Computed values

Crystal & Space group & Method & Formation energy from the elements [eV/atom] \\
\hline
Cu2MnGeTe4 & I-4, #82 & DFT (r2SCAN) & -0.22 \\